Calculated properties

Compound; System; Theory; Result
yttrium-doped wurtzite Al0.75Sc0.25N (16.7% of cation sites); (0001) film, biaxial strain ε = +3%, one quasi-random cation arrangement in an Al28Sc12Y8N48 cell; r2SCAN+rVV10; "mean Z*⊥(N), perpendicular to c -2.83 e; mean BEC of N along c -3.09 e"
wurtzite Al0.67Sc0.33N with Zn on 2.08% of the cation sites and O on 2.08% of the anion sites; stress-free, one quasi-random Al31Sc16ZnN47O cell; r2SCAN+rVV10; "mean Z*⊥(N), perpendicular to c -2.75 e; mean BEC of N along c -2.94 e; mean Z*⊥(O), perpendicular to c -2.34 e; mean BEC of O along c -2.53 e"